DFT results

Q: What does r2SCAN on r2SCAN+rVV10 geometries give for reacted HBr (split into Br (on Zn) and H (on O)) on fluorinated w-ZnO(10-10), 11.9 F nm⁻² (surface concentration Γ = 0.75 nm⁻²) (remark: the surface is metastable, as it has a lower form; other products may be lower)?
A: The ΔVL on adsorption with respect to the adsorbate-free substrate is -0.09 eV.

Q: What does r2SCAN+rVV10//rev-vdW-DF2 give for Ir(acac)(CO)2(ads) → Ir(acac)(CO)(ads) + CO(ads) on Ir(100) (acac: acetylacetonate) (remark: the same calculation in rev-vdW-DF2 missed its lab check; the barrier may be too low, as DFT didn't follow the whole path; it probably has a faster way to split)?
A: The activation energy from the adsorbed reactant is 0.09 eV and the energy of the activated complex relative to the reactant in the gas phase is -4.01 eV.

Task: estimate the DFT (PBEsol) result for the band of the O-C stretch of CH3 bonded to O (3 modes per cell) at the reacting site after the step O-H* + Si(nPr)(OMe)3 → O-Si(nPr)(OMe)2* + MeOH on amorphous SiO2 surface with 4.1 OH groups per nm² (1.5 nm² supercell) (remark: not checked against measurements; one small patch, and a learned potential made the glass; another conformer than in r2SCAN+rVV10; the product may have lower forms).
Answer: IR intensity per cell from the dynamic dipole normal to the surface 150 km/mol

Q: What does hybrid DFT (HSE06) give for Ca on Y's site next to Zr on Y's site in cubic Y2O3 (Ia-3) (in its lowest form at each charge) (remark: the supercell may bias an open shell's anisotropy; not checked against measurements)?
A: The lowest (most negative or least positive) strain derivative of the formation energy among defect orientations, (001) biaxial tension, charge state -1, Fermi level at the valence band maximum is 10 meV/%, the largest (most positive) strain derivative of the formation energy among defect orientations, (001) biaxial tension, charge state -1, Fermi level at the valence band maximum is 37 meV/%, the strain sensitivity of the defect formation energy under [110] uniaxial tensile stress, signed minimum over orientations (q = -1, Fermi level at VBM) is -12 meV/% and the maximum strain derivative of the defect formation energy over orientations, uniaxial tension along [110], charge state -1, Fermi level at the VBM is 29 meV/%.

Q: What does HSE06 ΔSCF on r2SCAN+rVV10 geometries give for a C atom (bonded to 3 H and N; one of 2 alike) of intact adsorbed SiMe3(NMe2) on fluorinated monoclinic HfO2(001), with 7.6 bridging F per nm² (coverage 0.95 per nm²) (remark: its lab check passed, but had no case like this; one of several forms of this termination; the surface is metastable, as it has a lower form)?
A: The binding energy Eb of the carbon 1s level with respect to the vacuum level of the surface without adsorbates (calibrated to one measured line) is 290.97 eV.

Q: What does ωB97M-V/SMD//B3LYP-D4 with no outer waters give for the aqueous conversion of [Ce(NO3)(H2O)8]³⁺ (tricapped trigonal prismatic, singlet, ligand bound by 1 O) to [Ce(NO3)(H2O)7]³⁺ (capped square antiprismatic, singlet, ligand bound by 2 O) (balanced by liquid water; ligand, in any protonation state: nitrate) (remark: not checked against measurements)?
A: The standard Gibbs free energy change at 25 °C is -15.6 kJ/mol.

Task: estimate the HSE06-D3(BJ)//r2SCAN+rVV10 result for the reaction SiH2Cl* → SiH2* + Cl* (decomposition of an adsorbed fragment; the group's Cl moves to a surface Si atom that is three or more bonds from its site, and its Si atom bonds to a surface Si atom that is two bonds from its site) at the two atoms of one dimer (Si-SiH2Cl and Si-Cl) on otherwise clean Si(001)-2×1 with one Ge atom in the nearest like top site not bonded to the site (surface cell area 2.36 nm²) (remark: not checked against measurements; a state with two lone dangling bonds may have a lower, spin-polarized form; the reference surface relaxed to a lower form).
Answer: reaction energy (negative = exothermic) -0.47 eV

Task: estimate the DFT (PBEsol) result for the band of the C-H stretch of CH3 bonded to N (the highest in wavenumber of 3 such; 3 modes per cell) at the reacting site after the step Ti(NMe2)4 → Ti(NMe2)3* + NMe2* on p(2×2)-O on Ru(0001) at a quarter monolayer in hcp hollows (1.0 nm² supercell) (remark: not checked against measurements; the product may have lower forms).
Answer: IR intensity per cell from the dynamic dipole normal to the surface 17 km/mol